Computed values

We ran LAK on r²SCAN geometries on a Zn atom (bonded to 4 O; to 5 O without the defect; 2.45 Å from the defect) at an O vacancy (charge +2; the missing O was bonded to 1 In, 1 Ga and 2 Zn; nearest metals In at 2.3 Å, Zn at 2.4 Å, Zn at 2.5 Å, Ga at 2.8 Å and Zn at 3.4 Å) in low-density amorphous structure of InGaZnO<sub>4</sub> at 5.24 grams per cubic centimetre (remark: such values missed their lab check; a learned potential made the glass) and found that its quadrupole coupling C_Q of ⁶⁷Zn is -22.6 MHz.

We ran r²SCAN+rVV10 on the reaction O-H* + Hf(NMe2)4 → O-Hf(NMe2)3* + HNMe2 (Hf(NMe2)4 = tetrakis(dimethylamido)hafnium) at a full inhibitor layer of butanethiol (bound by BuSH → C4H9S* + H*; 0.7 per nm²) on dried amorphous SiO2, with strained, exposed Si and 1.4 free OH per nm² (1.45 nm² cell) (remark: not checked against measurements; from a constrained structure, not a true saddle; one patch of a glass that a learned potential made; the slab has a lower form) and found that its transition-state energy (relative to the separated reactants) is -1.03 eV and its activation barrier (from the adsorbed state) is 1.12 eV.

When Zr2Al3 (space group Fdd2) (r2SCAN structure, axes c < a < b) is calculated with LAK + Boltzmann transport with a constant mean free path (remark: the same calculation in r2SCAN missed its lab check; so anisotropic that a polycrystal's value can lie far from the mean), the apparent carrier density from the size of the mean Hall coefficient at 295 K is 1.40 ×10²² cm⁻³ and the Hall mobility at 295 K per nm of mean free path is 2.27 cm²/(V s).

When the dissociation step *Si(CH<sub>3</sub>)<sub>2</sub>(OH) → *Si(CH<sub>3</sub>)<sub>2</sub> + *OH on the (0001) facet of Ru is calculated with RPBE//rev-vdW-DF2, the activation barrier from the adsorbed reactant is 0.85 eV.

We ran HSE06-D3(BJ)//r²SCAN+rVV10 with a ωB97M-V cluster correction on the etch step (*Ge)2GeCl2 + Cl2(g) → (*Ge)GeCl3 + *GeCl (Cl2 breaking the Ge-Ge back bond; once the site has reacted with 1 Cl2) on (2×1)-reconstructed Ge(100) carrying one Cl on every dimer atom (1.28 nm² slab cell) (remark: not checked against measurements; includes the strain of a crowded layer) and found that its adsorption energy before reaction (negative if bound) is -0.23 eV and its reaction energy (from the separated reactants to the product) is -2.18 eV.

We ran scalar-relativistic LDA on an isolated pair of neutral Lu and W atoms (lowest electronic state found, head-on collision, by centre-of-mass energy) (remark: not checked against measurements; lacks spin-orbit coupling, which matters here) and found that its distance of closest approach (at 1 eV) is 1.795 Å, its distance of closest approach (at 3 eV) is 1.727 Å, its distance of closest approach (at 10 eV) is 1.590 Å, its distance of closest approach (at 30 eV) is 1.410 Å and its distance of closest approach (at 100 eV) is 1.180 Å.

We ran HSE06 hybrid DFT on Sn on Si's site next to interstitial H in diamond cubic Si (space group Fd-3m) (net spin 0 μB at charge +1 and 1 μB at charge 0, in a metastable form at charge 0) (remark: one charge is never the lowest (negative U); such values missed their lab check) and found that its emission width at 0 K (hole capture at charge 0) is 0.07 eV.

When the gas-phase dissociation HfCp(OMe) → HfCp + OCH3 is calculated with PBE0-D3(BJ)//ωB97X-D3(BJ) (remark: not checked against measurements), the bond dissociation energy at 0 K is 5.10 eV.

We ran rev-vdW-DF2 on bilayer α-In<sub>2</sub>Se<sub>3</sub> with AcBbA BcCaB stacking (tetrahedral sides facing each other) (-4% equibiaxial strain, bottom-up stacking notation, uppercase anions) (remark: not checked against measurements; a layer's own planes slip at some shifts, so it may keep its form only by symmetry; sensitive to the choice of valence shells) and found that its interlayer spacing between the facing atomic planes is 3.099 Å.

When a vacuum-separated HfO<sub>2</sub> (011) slab containing 8 cation planes and constructed from the non-centrosymmetric orthorhombic structure (space group Pca2_1) (polar along c, added NH<sub>2</sub>⁻/H⁺ ion pairs at 1 per 37 Å² cell, anion on the positive face and cation on the negative) is calculated with r²SCAN+rVV10 (remark: the same calculation in HSE06 missed its lab check; sensitive to the arrangement of H; the k-mesh can miss a band edge), the ionisation energy (from the bulk band edge, polarization's positive face) is 7.16 eV and the ionisation energy (from the bulk band edge, polarization's negative face) is 6.19 eV.

We ran r²SCAN+rVV10//rev-vdW-DF2 on an atomic O adlayer on the Sc/Si-terminated ScSi(010) surface (c < a < b) (slab cell with a surface area of 1.16 nm²) (remark: not checked against measurements; the program warned about an electronic state) and found that its mean formation energy per adsorbate (0.9 per nm², against O2(g)) is -4.04 eV.

When dicarbonyl(cyclopentadienyl)(ethyl)ruthenium adsorbed on β-Si3N4(0001) with 6.0 OH and 6.0 NH per nm² (1.50 nm² cell) is calculated with r²SCAN+rVV10 (remark: the slab has a lower form), the shortest distance from the molecule's O to the surface's H is 2.10 Å and the net Bader charge of the adsorbed molecule is 0.00 e.

When the elementary step cyclo[C(CC)CCH(O)CHCHCH]* → cyclo[C(CC)CCH(O)CCHCH]* + H* on the Mo(111) surface is calculated with optB88-vdW//rev-vdW-DF2 (remark: not checked against measurements), the reaction energy (each species adsorbed separately) is 0.47 eV.

When a Fe substitutional on Cd (Fe<sub>Cd</sub>) in greenockite (CdS) (each chemical potential set to the energy per atom of the pure element) is calculated with HSE06 hybrid DFT (remark: a hybrid suits this metal reservoir poorly; not checked against measurements), the formation energy with Fermi level in mid gap is -0.13 eV, the most stable charge with Fermi level in mid gap is 0.00 e, the formation energy with Fermi level at valence band top (charge +1) is -0.87 eV and the formation energy with Fermi level at valence band top (charge 0) is -0.13 eV.

When perovskite SrHfO3 with 1 Sc for Hf and 1 interstitial H in 8 formula units (lowest arrangement found, stress-free, space group P1, pseudocubic axes a ≤ b ≤ c, single domain at 0 K and fixed strain) is calculated with GGA-PBEsol (remark: the same calculation in r2SCAN+rVV10 missed its lab check), the lowest principal static permittivity is 25.1, the middle principal static permittivity is 28.5 and the highest principal static permittivity is 31.8.

When pseudomorphic magnesium on a bare TaC (100) surface (θ = 1 ML) is calculated with r²SCAN+rVV10, the work function is 3.38 eV, the shortest distance from the first layer to substrate C is 2.21 Å and the magnitude of the top layer's Hirshfeld spin moment per atom is 0.00 μB.